TiWC (Pmn21, No. 31) | r2SCAN+SOC | E_form -0.5 eV atom⁻¹
Mg4Sn3GeSb8 (P1, No. 1) | DFT (PBEsol) | E_form -0.1 eV atom⁻¹
BaZn4GeSi2 (P4/mmm, No. 123) | optB88-vdW | E_form -0.2 eV atom⁻¹
TiWNbC3 (P3m1) | RPA@r2SCAN | E_form -0.5 eV atom⁻¹